## Zr3Au2C2 [R-3m], (0001) surface
r2SCAN meta-GGA results
work function: 3.5 eV

## tetragonal As4 Cu3 Fe1 Ra2 [P42/mcm]
r2SCAN meta-GGA results
net magnetic moment: 0.3 μB/atom

## orthorhombic Al1 B1 Mg1 O5 Zn1 [Pbam]
DFT (PBEsol) results
net magnetic moment: 0.0 μB/atom

## monoclinic Ca2 Cu1 O6 Ru1 [P21/c]
r2SCAN meta-GGA results
density: 5.10 g/cm³
energy above competing phases: 54 meV/atom
cohesive energy: 5.04 eV/atom
states at Fermi level: 0.08 per eV per atom